DFT results

crystal, space group, functional, result
BiInTeS2, P21/m, r2SCAN+rVV10, elastic constant (C44) 23.5 GPa; elastic constant (C55) 21.4 GPa; elastic constant (C66) 10.5 GPa; elastic constant (C15) -18.0 GPa; elastic constant (C25) -6.8 GPa; elastic constant (C35) -4.7 GPa
skutterudite Sn3Ir2S3, -, DFT (r2SCAN), mean Bader basin volume (Sn) 20.0 Å³; mean Bader basin volume (Ir) 20.8 Å³; mean Bader basin volume (S) 21.6 Å³
ErMoB4, Pbam, DFT (r2SCAN), elastic constant (C11) 500 GPa; elastic constant (C12) 93.0 GPa; elastic constant (C13) 102 GPa; elastic constant (C22) 495 GPa; elastic constant (C23) 112 GPa; elastic constant (C33) 432 GPa
rhombohedral Th2Fe7, -, DFT (r2SCAN), states at Fermi level with spin-orbit coupling 0.76 per eV per atom
Sr4CoMn2O9, P1, r2SCAN+U shifted to the HSE06 gap, refractive index at long wavelengths 2.08; electronic permittivity 4.33; refractive index at 589 nm 2.15; birefringence at long wavelengths 0.114; birefringence at 589 nm 0.135; Abbe number 20
Pd2Cu2Zn3, C2/m, DFT (r2SCAN), interband ε2 (0.5 eV) 39; interband ε2 (0.75 eV) 15; interband ε2 (1 eV) 14; interband ε2 (1.25 eV) 14; interband ε2 (1.5 eV) 12; interband ε2 (2 eV) 9.1
MgFeRh4Al2, P4/mmm, DFT (r2SCAN), "electrons per atom (filled shells, Fe 3d) 6.4; band centre from the Fermi level (filled shells, Fe 3d) -3.82 eV; electrons per atom (filled shells, Rh 4d) 8.5; band centre from the Fermi level (filled shells, Rh 4d) -2.73 eV; electrons per atom (filled shells, Al 3p) 2.3; band centre from the Fermi level (filled shells, Al 3p) -3.70 eV"
Ta5Sn2Si, I4/mcm, DFT (r2SCAN), interband ε2 (0.5 eV) 66; interband ε2 (0.75 eV) 49; interband ε2 (1 eV) 41; interband ε2 (1.25 eV) 30; interband ε2 (1.5 eV) 25; interband ε2 (2 eV) 23